Simulation summary

aqueous reaction with reactants HF and GeH₂F(GeH₃) and products GeHF₂(GeH₃) and H₂, undissociated solutes at 1 mol L⁻¹ in pure water, no explicit solvent molecules; r2SCAN-D4/SMD//B3LYP-D4 (remark: checked against only a few measurements; the continuum hydrates HF too weakly); ΔG_rxn at 25 °C: -50.6 kJ mol⁻¹
niobium disilicide (No. 180), free-standing [2-1-10] nanowire (d = 0.48 nm), wire stoichiometry Nb₂Si₄, 6 atoms in the 1D unit cell; PBEsol + non-self-consistent spin-orbit coupling on rescaled r2SCAN geometries (remark: partly reconstructed from the ideal cut); N(EF) (with broadening, EF within the gap): 0.130 states/(eV atom)